Computed values

HSE gives Ta$_{6}$RhSb (space group Pm$\bar{3}$) (1/1 SL) a density of states within about 0.4 eV of the Fermi level of 0.832 states/eV per atom.
rMS-RPBEl gives Rb$_{2}$TiCl$_{5}$ (space group P4/mmm) a density of states within about 0.4 eV of the Fermi level of 0.270 states/eV per atom, a spin polarisation near the Fermi level of 100 % and a largest spin moment on one atom of 0.887 μB.